First-principles data

## Re on amorphous HfSiO4
r2SCAN results
remark: a learned potential made the glass; this method failed a lab check: effective work function on HfO₂
effective work function: 4.44 eV

## Al5Ni3Ta3Hf in Cm
r2SCAN results
volume: 14.6 Å³ per atom

## Mg6CdZnO8 in P4/mmm
r2SCAN results
shear modulus: 105 GPa
Young's modulus: 261 GPa

## junction between Al0.3125In0.6875P and Cd0.5625Zn0.4375S grown on Ge(110)
HSE06 + SOC results
hole barrier from the first layer into the second: 1.01 eV
computed first layer's gap: 2.00 eV
computed second layer's gap: 2.50 eV

## FeHfSb in F-43m
r2SCAN results
magnetic moment: 0.33 μB per atom

## MgS(100) on top of MgSc2S4(110)
r²SCAN+rVV10 with HSE06 band edges results
valence offset (film less substrate): 0.0236 eV
conduction offset (film less substrate): 1.25 eV

## F-43m CdSe(100) on Fm-3m SrS(100)
r²SCAN+rVV10 with HSE06 band edges results
valence offset (film less substrate): 0.661 eV
conduction offset (film less substrate): -1.36 eV

## P42/nmc ZrO2(001) on Pnma TcP3(100)
r²SCAN+rVV10 with HSE06 band edges results
valence offset (film less substrate): -4.11 eV
conduction offset (film less substrate): 0.629 eV

## SrNbO3(101)/Au(100), coincidence cell 2
r²SCAN+rVV10 results
work of separation: 1.82 J/m²
shortest distance across: 3.22 Å
contact potential: -3.42 eV

## BaF2(110)/Ag2GeS3(110)
r²SCAN+rVV10 results
work of separation: 0.465 J/m²
shortest distance across: 1.81 Å
interface dipole: -1.38 eV

## Al2ZnNi in P4_2/mnm
r2SCAN results
bulk modulus: 114 GPa

## CaSe(100)/BaHfN2(001)
r²SCAN+rVV10 results
work of separation: 0.982 J/m²
shortest distance across: 2.85 Å
interface dipole: 2.52 eV